Calculated properties

W2NiCoP4 (P-3m1) (+1.5% shear strain between [0001] and [1-100]) was studied in PBEsol+DMFT, where its largest lasting moment of a d shell in the paramagnet equals 0.082 μB, its largest instantaneous moment of a d shell equals 1.310 μB and its mass enhancement of the quasiparticles equals 1.118.

Within r2SCAN+rVV10, PbSnS2 (Amm2) (+1% biaxial strain in the (001) plane) is found to have a volume of 25 Å³/atom.

Within EAM (force field), TaCoNi2 (Amm2) (+1.5% biaxial strain in the (001) plane) is found to have an energy relative to the unstrained cell of 5.494 meV/atom and a mean in-plane stress, positive in tension of 4.786 GPa.

Within DFT (r2SCAN), Mg2Si (Fm-3m) (+2.4% uniaxial strain along [111], other dimensions held) is found to have an energy relative to the unstrained cell of 4.556 meV/atom and a uniaxial stress, positive in tension of 2.799 GPa.

Within DFT (r2SCAN), NaYbO2 (R-3m) is found to have a mean electron effective mass of 0.40 m_e.

Ti2GeN (P63/mmc) (+4.5% shear strain between [0001] and [1-100]) was studied in DFT (r2SCAN), where its density of states within about 0.2 eV of the Fermi level equals 0.504 states/eV per atom, its energy relative to the unstrained cell equals 10.47 meV/atom and its shear stress equals 5.799 GPa.

Within DFT (r2SCAN), InAg2AsTe4 (I-4) is found to have a formation energy of -0.1 eV/atom.

MoZrTi2Se8 (P2/m) was studied in rVV10, where its net magnetic moment equals 0.1 μB/atom.

Within DFT-PBEsol, Ru2BiScO6 (C2/m) is found to have a volume of 12 Å³/atom.

Within PET-OMAD-S (machine-learned potential), SnCdBr6 (R-3) is found to have a bulk modulus of 23 GPa.

Within DFT (r2SCAN), Sn5Co2Y4 (C2/m) (+0.5% biaxial strain in the (010) plane) is found to have a volume of 23 Å³/atom.

Within DFT (r2SCAN), V3CP (Cmcm) is found to have a formation energy of -0.8 eV/atom.

Ag2TeCl6 (R-3) (-1% biaxial strain in the (11-20) plane) was studied in rev-vdW-DF2, where its energy relative to the unstrained cell equals 0.518 meV/atom and its mean in-plane stress, positive in tension equals -0.266 GPa.

Within HSE06+D3, WSSe (P3m1) (+1.5% biaxial strain in the (0001) plane) is found to have a volume of 20 Å³/atom.

Within DFT (r2SCAN), LaZrNO2 (Pmma) (remark: doubtful) is found to have a hole mass (harmonic mean over directions) of 0.661 m_e.

Within DFT (r2SCAN), AgYSe2 (C2/m) (-1.5% biaxial strain in the (100) plane) is found to have a longest distance from Ag to its first shell of neighbours of 2.967 Å and a strain normal to the (100) plane of 1.172 %.

RhCu2F6 (R-3) was studied in rVV10, where its lowest optical phonon at the zone centre (negative if imaginary) equals -65.55 cm⁻¹.

Within DFT (r2SCAN), PtNiGe2 (P21/m) is found to have a density of states within about 0.2 eV of the Fermi level of 0.212 states/eV per atom.

Mo5Fe3Ni2 (Cm) (at 10 GPa) was studied in hybrid DFT (HSE06), where its net magnetic moment equals 1.0 μB/atom.

C7H5As (Pc) was studied in r2SCAN+D3(BJ) (remark: doubtful), where its hole mass (harmonic mean over directions) equals 1.701 m_e.

Within DFT-PBEsol, Rh3CrCa2 (R-3m) is found to have a volume of 17 Å³/atom.

Within hybrid DFT (HSE06), NaCrS2 (P-3m1) is found to have a calculated band gap of 2.3 eV.

Within hybrid DFT (HSE06), Mg5FeZr6 (Immm) is found to have a density of states within about 0.4 eV of the Fermi level of 0.541 states/eV per atom.

Within PET-MAD-S 1.6 (machine-learned potential), Al5N2Sb3 (Cm) is found to have a formation energy of -0.4 eV/atom.